a free-standing (110) film of 6 cation layers cut from rutile (P42/mnm) TiO2, 2×1 cell, bare, doped with 2 Dy for Ti and 1 O vacancy per 38 Å² cell, dopants in the outermost cation layer / LDA on r²SCAN+rVV10 geometries (remark: not checked against measurements; includes a lasting rearrangement of the host) / solution energy (taking up bixbyite Dy2O3 and giving off rutile TiO2): 0.300 eV per Dy / doping-induced shift of the dopant-side vacuum level relative to the far-side vacuum level: -0.49 eV